Al5PAs4 [I-4], (100) surface, 8.9 Å film
functional: GGA-PBEsol
⟨dNN⟩: 2.427 Å
film thickness measured between the outermost atomic centers: 7.940 Å
closest atom–atom distance: 2.377 Å

ordered Ga0.6Al0.4P0.8As0.2 [R3m, No. 160]
functional: SevenNet-l3i5 (machine-learned potential)
formation energy per atom: -0.49 eV/atom